Computed values

crystal & space group & system & theory & result \\
\hline
In$_{4}$AuPdSr$_{2}$(010) slab & Amm2, no. 38 & 6.8 Å film & rev-vdW-DF2 & WF 3.6 eV \\
Nb4CrN5 & I4/m & (001) surface, 8.6 Å film & r2SCAN+rVV10 & N(E) within ~0.2 eV of E$_{F}$ 0.327 states/eV per atom; spin polarisation in the vicinity of the Fermi level 4.05 %; largest atomic spin magnetic moment 3.152 Bohr magnetons \\
Ba$_{2}$SiTe$_{4}$ & P2$_{1}$/m, no. 11 & La-on-Ba substitution (site 2 of 2), 1 in 8 & LDA & calculated largest E$_{g}$ near the Fermi energy 0.497 eV; calculated energy of the lowest unoccupied state relative to the highest occupied state 0.000 eV \\
scheelite-type lutetium phosphate(001) slab & - & 13.7 Å film & PBEsol & ionization potential 7.3 eV \\